First-principles data

When a surface Zr atom (bonded to 7 O, and to F of the adsorbate; 1.4 Å below the adsorbate-free surface's top heavy atom) beside reacted CF2 (split into CF (on O and Zr) and F (on Zr)) on bare monoclinic ZrO2(-111) (coverage 0.75 per nm²) is calculated with r2SCAN ΔSCF on r2SCAN+rVV10 geometries (remark: its lab check passed, but had no case like this; other products may be lower; less sure for a transition metal in a compound), the Zr 3d5/2 binding energy shift relative to the substrate peak is -0.22 eV, the ΔBE_initial(Zr 3d5/2) vs. substrate peak is -0.33 eV and the final-state (screening) contribution to the Zr 3d5/2 binding energy shift from the substrate line is 0.11 eV.

When a Zr atom (in a molecule with no bond to the surface; bonded to 4 N) of intact adsorbed Zr(NMe2)4 on α-cristobalite SiO2(101) with 4.9 single silanols per nm² (coverage 0.61 per nm²) is calculated with PBEsol ΔSCF on r2SCAN+rVV10 geometries (remark: not checked against measurements; at best metastable, as a reacted form is lower; less sure for a transition metal in a compound), the Zr 3d5/2 XPS binding-energy shift relative to Zr bonded to 4 N in gas-phase tetrakis(dimethylamino)zirconium is 0.78 eV.

We ran PBEsol ΔSCF on r2SCAN+rVV10 geometries on a Zr atom (in C9H17N2Zr; bonded to 2 N and 5 C, and to 2 O of the surface) of the adsorbed product of the step ZrCp(NMe2)3 → Zr(C5H5)(NMe2)2* + NMe2* on clean monoclinic HfO2(-111) surface (adsorbate coverage of 0.76 per nm²) (remark: not checked against measurements; the product may have lower forms; less sure for a transition metal in a compound) and found that its shift in Zr 3d5/2 binding energy from Zr bonded to 3 N and 5 C in gas-phase ZrCp(NMe2)3 is 1.18 eV.